* Tl2TeCl6 in Fm-3m, -1% uniaxial strain along [001]: PET-MAD-S 1.6 (machine-learned potential) strain energy 0.155 meV per atom, uniaxial stress (+ tensile, − compressive) -0.167 GPa
* ordered Mg₀.₅Zn₀.₅O in R3m, +1% biaxial strain in the (0001) plane: DFT-PBE static dielectric constant ε0 8.1